DFT results

Within DFT (r2SCAN), the (0001) Co3Sn2 surface in R-3m is found to have a surface energy of 0.91 J/m².